Simulation summary

r2SCAN predicts that the (101) surface of LiCaFeN2 (P21/c) has a surface formation energy of 1.33 J/m^2.